We ran r2SCAN on Ni₃MoO₆ in #146 and found that its shear modulus is 72 GPa and its Young's modulus is 190 GPa.

We ran r2SCAN+U on Mg3Ni3Fe2O9 in P31m and found that its shear modulus is 104 GPa and its Young's modulus is 260 GPa.